Computed values

Calculations on the etch step (*O)3SiF + CF4(g) → (*O)2SiF2 + *OCF3 (CF4 breaking the Si-O back bond) on α-cristobalite SiO2(101) at a single-silanol coverage of 4.9 groups/nm² (1.63 nm² surface cell) with transition-state theory on rev-vdW-DF2//r2SCAN+rVV10 (remark: r2SCAN+rVV10 missed its lab check on barriers) yield a log₁₀[r(1 Torr, 25 °C)/s⁻¹] for reaction from the gas phase (r per free site) of -50.4, a log₁₀[r(1 Torr, 250 °C)/s⁻¹] for reaction from the gas phase (r per free site) of -27.9, a log₁₀[r(1 Torr, 600 °C)/s⁻¹] for reaction from the gas phase (r per free site) of -15.7, a log10(k/s⁻¹) for barrier crossing from the adsorbed state at 25 °C of -42.5 and a log10(k/s⁻¹) for barrier crossing from the adsorbed state at 250 °C of -19.2.
Calculations on the ligand transfer F* + SiHCl(CH3)2 → Cl* + SiHF(CH3)2, which hands Cl to a top Hf atom (originally bonded to 5 F and 1 O) on amorphous HfO2 with 6.7×10¹⁴ F atoms/cm² (1.19 nm² surface cell) with transition-state theory on r2SCAN+rVV10 (remark: this method missed its lab check on barriers; a higher saddle may lie on the way; one patch of a glass that a learned potential made; the barrier may be largely the molecule's release from another site; the surface is metastable, as it has a lower form) yield a log10 of the rate of passing over the activation barrier in s⁻¹ per available site, gas reactant at 1 Torr, 150 °C of -0.8, a log10 of the rate of passing over the activation barrier in s⁻¹ per available site, gas reactant at 1 Torr, 250 °C of -0.6, a log10 of the rate of passing over the activation barrier in s⁻¹ per available site, gas reactant at 1 Torr, 350 °C of -0.4, a log10(k/s⁻¹) from the adsorbed state at 150 °C of -0.2, a log10(k/s⁻¹) from the adsorbed state at 250 °C of 2.1 and a log10(k/s⁻¹) from the adsorbed state at 350 °C of 3.7.
Calculations on the etch step (*Si)3SiCl + HF(g) → (*Si)2SiClF + *SiH (HF breaking the Si-Si back bond) on Si(111):Cl with one Cl per top Si (1.15 nm² surface cell) with transition-state theory on ωB97M-V//r2SCAN+rVV10 (remark: r2SCAN+rVV10 missed its lab check on barriers; a higher saddle may lie on the way; other bonds change too) yield a log10 of the rate of passing over the activation barrier in s⁻¹ per available site, gas reactant at 1 Torr, 25 °C of -36.4, a log10 of the rate of passing over the activation barrier in s⁻¹ per available site, gas reactant at 1 Torr, 250 °C of -19.6, a log10 of the rate of passing over the activation barrier in s⁻¹ per available site, gas reactant at 1 Torr, 600 °C of -10.6 and a log10(k/s⁻¹) from the adsorbed state at 25 °C of -30.1.
Calculations on the reaction Al(CH3)3(g) → Al(CH3)2* + CH3* (dissociative adsorption) at two atoms of one trimer (bare As and bare As) on clean GaAs(111)B-2×2 (1.66 nm² cell) with transition-state theory on rev-vdW-DF2//r2SCAN+rVV10 (remark: r2SCAN+rVV10 missed its lab check on barriers) yield a log10 of the gas-surface reaction rate in s⁻¹ per free site at a reactant gas pressure of 1 Torr and 400 °C of -6.7, a log10 of the gas-surface reaction rate in s⁻¹ per free site at a reactant gas pressure of 1 Torr and 550 °C of -5.4, a log10 of the gas-surface reaction rate in s⁻¹ per free site at a reactant gas pressure of 1 Torr and 700 °C of -4.4, a log10(k/s⁻¹) from the adsorbed state at 400 °C of 1.6, a log10(k/s⁻¹) from the adsorbed state at 550 °C of 3.5 and a log10(k/s⁻¹) from the adsorbed state at 700 °C of 4.9.
Calculations on the reaction NH3(g) + H* → NH2* + H2(g) (exchange with a surface group; the two bonds swap partners) at a surface C atom on hydrogen-covered 4H-SiC(000-1) (0.98 nm² surface cell) with transition-state theory on HSE06-D3(BJ)//r2SCAN+rVV10 (remark: not checked against measurements) yield a log10 of the gas-surface reaction rate in s⁻¹ per free site at a reactant gas pressure of 1 Torr and 1100 °C of -9.1, a log10 of the gas-surface reaction rate in s⁻¹ per free site at a reactant gas pressure of 1 Torr and 1350 °C of -6.4 and a log10 of the gas-surface reaction rate in s⁻¹ per free site at a reactant gas pressure of 1 Torr and 1600 °C of -4.4.
With transition-state theory on r2SCAN+rVV10, we obtain for the etch step (*Ge)(*GeH)(*Si)Si(OH) + HF(g) → (*GeH)(*Si)SiF(OH) + *GeH (HF breaking the Si-Ge back bond) on (OH + H)/Si0.5Ge0.5(100) (one Si–OH and one Ge–H per dimer, alternate sides of the row) (central Si, starting bonds to O/Si/Ge/Ge = 1.66/2.36/2.39/2.47 Å, dissociation of the 2.39 Å bond, 1.22 nm² per cell) (remark: this method missed its lab check on barriers; one random arrangement of the alloy) a log₁₀[r(1 Torr, 250 °C)/s⁻¹] for reaction from the gas phase (r per free site) of -6.2, a log₁₀[r(1 Torr, 600 °C)/s⁻¹] for reaction from the gas phase (r per free site) of -2.6, a log10(k/s⁻¹) for barrier crossing from the adsorbed state at 25 °C of -14.0, a log10(k/s⁻¹) for barrier crossing from the adsorbed state at 250 °C of -2.6 and a log10(k/s⁻¹) for barrier crossing from the adsorbed state at 600 °C of 3.5.
Calculations on the reaction Ge-H* + InMe3 → Ge-InMe2* + CH4 (ligand exchange on a hydrogen-ended surface) on germanium (100)-(2×1) surface, dimer dangling bonds each saturated by one H (1.28 nm² surface cell) with transition-state theory on RPBE//r2SCAN+rVV10 (remark: not checked against measurements) yield a log10 of the gas-surface reaction rate in s⁻¹ per free site at a reactant gas pressure of 1 Torr and 100 °C of -17.6, a log10 of the gas-surface reaction rate in s⁻¹ per free site at a reactant gas pressure of 1 Torr and 200 °C of -13.8, a log10 of the gas-surface reaction rate in s⁻¹ per free site at a reactant gas pressure of 1 Torr and 300 °C of -11.4 and a log10 of the gas-surface reaction rate in s⁻¹ per free site at a reactant gas pressure of 1 Torr and 400 °C of -9.6.
Calculations on the reaction H(g) + H* → H2(g) (abstraction by a radical) at a surface N atom on H-terminated AlN(000-1) (3/4 ML H, 1.00 nm² supercell) with transition-state theory on HSE06-D3(BJ)//r2SCAN+rVV10 (remark: r2SCAN+rVV10 missed its lab check on barriers) yield a log10 of the gas-surface reaction rate in s⁻¹ per free site at a reactant gas pressure of 1 Torr and 1100 °C of 4.3, a log10 of the gas-surface reaction rate in s⁻¹ per free site at a reactant gas pressure of 1 Torr and 1350 °C of 4.5 and a log10 of the gas-surface reaction rate in s⁻¹ per free site at a reactant gas pressure of 1 Torr and 1600 °C of 4.7.
With transition-state theory on RPBE//r2SCAN+rVV10, we obtain for the etch step CCl4(g) → CCl3 (on 1 Ga and 1 O) + Cl (on 2 Zn) (CCl4 breaking its C-Cl bond) on bare a-InGaZnO4 (1.16 nm² surface cell) (remark: not checked against measurements; one patch of a glass that a learned potential made; the saddle may be that of another motion) a log10 of the rate of passing over the activation barrier in s⁻¹ per available site, gas reactant at 1 Torr, 600 °C of -0.7.
With transition-state theory on RPBE//r2SCAN+rVV10, we obtain for the ligand transfer F* + SiCl4 → Cl* + SiFCl3, which hands Cl to a top Al atom (originally bonded to 2 O and 2 F) on amorphous Al2O3 with 7.2 F per nm² (1.11 nm² cell) (remark: r2SCAN+rVV10 missed its lab check on barriers; one patch of a glass that a learned potential made; the surface is metastable, as it has a lower form) a log10 of the rate of passing over the activation barrier in s⁻¹ per available site, gas reactant at 1 Torr, 150 °C of -10.4, a log10 of the rate of passing over the activation barrier in s⁻¹ per available site, gas reactant at 1 Torr, 250 °C of -8.3 and a log10 of the rate of passing over the activation barrier in s⁻¹ per available site, gas reactant at 1 Torr, 350 °C of -6.8.
Calculations on the etch step (*N)2(*NH)Si(NH2) + FNO(g) → (*N)2(*NH)SiF + NH2(NO)(g) (FNO replacing NH2) on β-Si3N4(0001) with 6.0 NH2 and 6.0 NH per nm² (1.50 nm² cell) with transition-state theory on HSE06-D3(BJ)//r2SCAN+rVV10 with a CCSD(T) cluster correction (remark: r2SCAN+rVV10 missed its lab check on barriers; a lower path may exist) yield a log10 of the rate of passing over the activation barrier in s⁻¹ per available site, gas reactant at 1 Torr, 25 °C of -9.6, a log10 of the rate of passing over the activation barrier in s⁻¹ per available site, gas reactant at 1 Torr, 250 °C of -5.3 and a log10 of the rate of passing over the activation barrier in s⁻¹ per available site, gas reactant at 1 Torr, 600 °C of -2.9.